Computed values

We ran DFT-r2SCAN on F in an interstitial position (F(i)) in ZrN (Fm-3m) (F at its preferred site, with 4 Zr and 4 N in its coordination shell) and found that its minimum F-Zr distance is 2.10 Å, its minimum F-N distance is 2.24 Å and its distance from F to the nearest ideal N lattice site is 1.99 Å.